crystal & functional & Rh-Cl distance (reacting bond in the first reactant) [Å] & Rh-Cl Mayer bond order (reacting bond in the first reactant) & Hirshfeld charge on the Rh in the first reactant [e] & Al-C distance (reacting bond in the second reactant) [Å] & Al-C Mayer bond order (reacting bond in the second reactant) & Hirshfeld charge on the Al in the second reactant [e] \\
\hline
exchange reaction Rh(CH₃)Cl₂(g) + Al(CH₃)₃(g) → Rh(CH₃)₂Cl(g) + Al(CH₃)₂Cl(g) & ωB97X-D3(BJ) & 2.21 & 1.04 & 0.47 & 1.96 & 1.05 & 0.59 \\